Simulation summary

With transition-state theory on r2SCAN+rVV10, we obtain for an isolated Al adatom at the A step of stepped Zn(0001) (square microfacet) (remark: this method missed its lab check on barriers; the search for paths was incomplete; the adatom is metastable, as it's lower once it enters or rearranges the surface; a saddle lies slightly off the traced path) a jump rate per path parallel to the step at its foot, 25 °C of 1.2e+09 s⁻¹, a jump rate per path parallel to the step at its foot, 100 °C of 6.4e+09 s⁻¹, a jump rate per path parallel to the step at its foot, 250 °C of 4.2e+10 s⁻¹ and a jump rate per path parallel to the step at its foot, 400 °C of 1.2e+11 s⁻¹.

Calculations on an isolated Ag adatom at the A step of stepped Zr(0001) (square microfacet) with transition-state theory on PBEsol (remark: the same calculation in r2SCAN+rVV10 missed its lab check on barriers) yield a jump rate per path parallel to the step at its foot, 25 °C of 1.6e+07 s⁻¹, a jump rate per path parallel to the step at its foot, 100 °C of 1.7e+08 s⁻¹, a jump rate per path parallel to the step at its foot, 250 °C of 2.6e+09 s⁻¹ and a jump rate per path parallel to the step at its foot, 400 °C of 1.2e+10 s⁻¹.

Calculations on Cu/Ag(111) (single adatom, B step, triangular microfacet) with transition-state theory on PBEsol with r2SCAN+rVV10's prefactor (remark: the same calculation in r2SCAN+rVV10 missed its lab check on barriers) yield a jump rate per path parallel to the step at its foot, 25 °C of 6.9e+06 s⁻¹, a jump rate per path parallel to the step at its foot, 100 °C of 8.7e+07 s⁻¹, a jump rate per path parallel to the step at its foot, 250 °C of 1.6e+09 s⁻¹ and a jump rate per path parallel to the step at its foot, 400 °C of 7.8e+09 s⁻¹.

With transition-state theory on PBEsol with r2SCAN+rVV10's prefactor, we obtain for Sb adatom at a close-packed Pt(100) step (remark: the same calculation in r2SCAN+rVV10 missed its lab check on barriers) a jump rate per path parallel to the step at its foot, 25 °C of 46 s⁻¹, a jump rate per path parallel to the step at its foot, 100 °C of 6900 s⁻¹, a jump rate per path parallel to the step at its foot, 250 °C of 2.1e+06 s⁻¹ and a jump rate per path parallel to the step at its foot, 400 °C of 4.9e+07 s⁻¹.

Calculations on a single W adatom at a B step (with a triangular microfacet) of Ru(0001) with transition-state theory on r2SCAN+rVV10 with PBEsol's prefactor (remark: this method missed its lab check on barriers; the adatom is metastable, as it's lower once it enters or rearranges the surface; the program warned about an electronic state; the slab's magnetism may be an artefact) yield a jump rate per path parallel to the step at its foot, 25 °C of 0.0025 s⁻¹, a jump rate per path parallel to the step at its foot, 100 °C of 2.4 s⁻¹, a jump rate per path parallel to the step at its foot, 250 °C of 6100 s⁻¹ and a jump rate per path parallel to the step at its foot, 400 °C of 470000 s⁻¹.